{"formula": "gaseous Me-amd⁺", "case": "singlet, rearranged, cation of: the neutral radical of the N,N'-dimethylacetamidinato ligand", "xc": "ωB97X-D3(BJ)", "lowest N Hirshfeld atomic charge [e]": -0.03, "most positive Hirshfeld charge on a single N atom [e]": -0.01}